Computed values

r²SCAN on r²SCAN+rVV10 geometries gives a surface O atom (bonded to Si, and to Ga of the adsorbate; 1.2 Å below the adsorbate-free surface's top heavy atom; one of 2 alike) beside the adsorbed product of the step O-H* + O-GaMe2* → (O)2GaMe* + CH4 (earlier: GaMe3 binds at O-H and loses Me as CH4) on amorphous SiO2 with 4.1 OH per nm² (coverage 0.69 per nm²) (remark: one small patch, and a learned potential made the glass; the surface is metastable, as it has a lower form; the product may have lower forms) a Bader atomic charge q(O) in the electronic ground state of -1.48 e, a final-state Bader charge of O, including the core-hole charge of -0.83 e and a range of initial-state O 1s core-level shifts among like atoms (max − min) of 0.19 eV.